DFT results

With r²SCAN, we obtain for 197Au Mössbauer spectroscopy of Pt4Au (space group Immm, no. 71) a QS(Au) of 0.13 mm/s, a principal EFG component Vzz at the Au site of 1.14 ×10²¹ V/m² and an Au-site field-gradient asymmetry parameter of 0.64.
Calculations on p-type carriers in Ba2YGeS5 (space group Cmc2_1, no. 36) with r2SCAN + spin-orbit coupling (remark: The undoped crystal's own electrons and holes change the coefficient by 10 μV/K or more up to 10²¹ per cm³ at 300 K, up to 10²¹ at 600 K and up to 10²¹ at 900 K, and the second set's often at heavier doping and lower temperature too. Those values, of which some even have their sign reversed, hang on the overlap, and on giving electrons and holes the same relaxation time. r2SCAN can close a real gap) yield a thermopower at 300 K for a doping level of 1e+18 cm⁻³ of 0 μV K⁻¹, a thermopower at 300 K for a doping level of 1e+19 cm⁻³ of 0 μV K⁻¹, a thermopower at 300 K for a doping level of 1e+20 cm⁻³ of 0 μV K⁻¹ and a thermopower at 300 K for a doping level of 1e+21 cm⁻³ of -2 μV K⁻¹.
Calculations on CoIrZn (space group I4mm) with r2SCAN + spin-orbit coupling yield a local orbital moment on Co for spin quantisation along the c axis of 0.052 μ_B, a local orbital moment on Ir for spin quantisation along the c axis of 0.110 μ_B, a m_orb(Co) for M ∥ a of 0.055 μ_B and a m_orb(Ir) for M ∥ a of 0.112 μ_B.
Calculations on cristobalite-like GeSe2 (space group I-42d, no. 122) with r2SCAN+rVV10 yield a root-mean-square displacement of Ge along one axis at 298 K of 0.107 Å and a root-mean-square displacement of Se along one axis at 298 K of 0.123 Å.
Calculations on Sr5AgAu2 (space group I4/mcm, no. 140) with r²SCAN yield a principal EFG component Vzz at the Au site of -9.77 ×10²¹ V/m², an Au-site field-gradient asymmetry parameter of 0.06, a magnitude of e²qQ/h at the Au site of 129 MHz and an Au NQR frequency ν_NQR (highest line) of 64.7 MHz.
Calculations on 197Au Mössbauer spectroscopy of Ba3Pd3Au (space group C2/m, no. 12) with r²SCAN yield a QS(Au) of 3.32 mm/s, a principal EFG component Vzz at the Au site of 31.2 ×10²¹ V/m² and an Au-site field-gradient asymmetry parameter of 0.13.
With r2SCAN+rVV10, we obtain for Cs2SrHg2I6 (space group C2/m) a principal EFG component Vzz at the Hg site of -24.1 ×10²¹ V/m², a Hg-site field-gradient asymmetry parameter of 0.31, a magnitude of e²qQ/h at the Hg site of 226 MHz and a Hg NQR frequency ν_NQR (highest line) of 115 MHz.
Calculations on In4GaSn (space group P4/mmm, no. 123) with r²SCAN yield a ΔE_hull of 105 meV per atom.
Calculations on Ba3In2As4 (space group C2/m, no. 12) with r2SCAN+rVV10 yield an As c-axis RMS displacement at 298 K of 0.110 Å.
Calculations on Ba(110)/Al-terminated 312 MAX-structured Ti3AlC2(0001) with r2SCAN+rVV10 yield a Wad (capped at 2γ_metal) of 0.88 J m⁻².
Calculations on RuIrO4 (space group I41md) with r²SCAN yield a Ru-site field-gradient asymmetry parameter of 0.61, a principal EFG component Vzz at the Ir site of -19.3 ×10²¹ V/m² and an Ir-site field-gradient asymmetry parameter of 0.67.
Calculations on CuMn4O8 (space group C2/m, no. 12) with r2SCAN + spin-orbit coupling yield a magnetic anisotropy energy density of 1.31 MJ/m³, an E_MAE of 0.25 meV per magnetic atom, an anisotropy field of 3.3 T, a magnetic hardness parameter κ of 1.29 and a theoretical maximum energy product of 197 kJ/m³.
Calculations on La3NiSi2 (space group Pnma, no. 62) with r²SCAN yield a magnetic moment of 0.00 μ_B/atom.
With r²SCAN, we obtain for Sc2Co2Si (space group C2/c, no. 15) a magnon bandwidth W of 469 meV and a largest spin-wave velocity of 61 km s⁻¹.
With r²SCAN, we obtain for Ca3Co(CN)3 (space group P6_3/m, no. 176) (at T = 300 K) a median group velocity vg of the heat carriers in the direction of maximum thermal conductivity of 2.3 km s⁻¹ and a median relaxation time of heat-carrying phonons along the highest-κ direction of 3.7 ps.
Calculations on Ca8AgZn2 (space group C2/m) with r²SCAN yield a ΔE_hull of 34 meV per atom, an E_coh per atom of 2.17 eV per atom, a D(EF) of 0.83 per eV per atom and a band value of the electronic specific heat coefficient of 21.4 mJ/(mol K²).
With r2SCAN+rVV10 shifted to the HSE06 gap, we obtain for C26H10F2N4Se2 (space group P-1) a n(589 nm) of 1.58.
Calculations on Rb(O2)3 (space group C2/c) with r2SCAN shifted to the HSE06 gap yield a direct optical absorption coefficient α at λ = 589 nm of 6.3 per μm.
With r2SCAN with HSE06 band edges, we obtain for the point defect La_Ba in Ba2Y(CO3)2F3 (space group Pbcn, no. 60) a ZPL for capture of a valence-band hole (initial charge state -1) of 5.38 eV, an E_rel (h⁺ capture at q = -1) of 1.96 eV, a mean energy of the phonons coupled to hole capture by a centre of charge -1 of 92 meV, a classical activation energy for non-radiative capture of a hole by the defect with charge -1 of 1.49 eV, a PL band maximum ħω_max for radiative capture of a VBM hole in charge state -1 of 3.42 eV and a full width at half maximum of the emission band at 300 K for hole capture at charge -1 of 1.03 eV.
With r2SCAN with HSE06 band edges, we obtain for the point defect Ba_Sr in Ba3SrO4 (space group Cmmm, no. 65) (growth conditions giving the lowest defect formation energy) (remark: Its formation energy is below zero at every Fermi level, so either the crystal takes up this defect in bulk, or a competing phase that would limit it isn't listed) a defect formation energy ΔHD,q (q = +1, EF = EV) of -0.41 eV and a defect formation energy ΔHD,q (q = 0, EF = EV) of -0.19 eV.
With r2SCAN+rVV10 shifted to the HSE06 gap, we obtain for SrSnO2 (space group Pmmn) a n(589 nm) of 2.09 and a direct optical absorption coefficient α at λ = 589 nm of 31 per μm.
Calculations on Hg2PaBr4 (space group C2/m) with r2SCAN+rVV10 yield a principal EFG component Vzz at the Hg site of 4.47 ×10²¹ V/m², a Hg-site field-gradient asymmetry parameter of 0.41, a magnitude of e²qQ/h at the Hg site of 41.8 MHz and a Hg NQR frequency ν_NQR (highest line) of 21.5 MHz.
With r²SCAN, we obtain for CsInP2O7 (space group P2_1/c, no. 14) (at T = 300 K) a frequency ω at which the normalized cumulative κL of 100 nm grains reaches 90% of 334 cm^-1.
With HSE06 + spin-orbit coupling, we obtain for Cu2MgSnSe4 (space group P-42m, no. 111) an intrinsic Seebeck coefficient at 300 K with DOS scattering of -690 μV K⁻¹, an intrinsic Seebeck coefficient at 600 K with DOS scattering of -362 μV K⁻¹ and an intrinsic Seebeck coefficient at 900 K with DOS scattering of -251 μV K⁻¹.